Simulation summary

Task: estimate the rev-vdW-DF2 result for Nb(CO)3/NbSi2(10-12) (Si-terminated).
Answer: minimum adsorbate–surface Nb–Si distance 2.63 Å, shortest Nb-Nb bond length at the adsorbate/surface interface 3.17 Å, longest Nb-C bond length in the adsorbate 2.12 Å and longest C-O bond length in the adsorbate 1.16 Å